DFT results

Compound  Case  Method  Remark  ΔE_min of the same dissociation, separated reactants → lowest product found, any bonding [eV]
wurtzite ZnO(0001), fluorinated, bridging F at 5.6 nm⁻²  etch step *ZnF + HCl(g) → *ZnF-Cl + H (on 1 F), where Cl is shared with Zn (HCl splitting its H-Cl bond), before the step the site Zn has bonds of 1.93, 1.93 and 1.94 (to O) and 2.07 Å (to F), 1.08 nm² slab cell  r2SCAN+rVV10  not checked against measurements; other bonds change too; the polar slab has an unscreened field  -1.53